clean (111) surface of platinum, surface Pt atom (bonded to 9 Pt, and to N of the adsorbate; 0.1 Å above the adsorbate-free surface's top heavy atom; one of 2 alike) beside reacted SiH(NMe2)3 (split into C6H18N3Si (on Pt) and H (on Pt)), adsorbate coverage of 0.94 per nm² / r2SCAN+rVV10 (remark: other products may be lower) / min. Pt-Pt bond distance: 2.73 Å / d_max(Pt–Pt): 2.96 Å / d(Pt–N_ads): 2.19 Å